r2SCAN+rVV10 gives TaNb2MoS2 [P4mm] a magnetic moment per atom of 0.0 μB/atom.
PBE predicts that LiNb$_{2}$O$_{4}$ [Pnnm] has a magnetic moment per atom of 0.0 μB/atom.